Crystal, System, Method, Shortest N-Mo bond length between adsorbate and surface [Å]
"NH2 adsorbed on Mo(110), with half a layer of O in threefold hollows (2×1)", "coverage 0.89 per nm², intact", rev-vdW-DF2, 2.17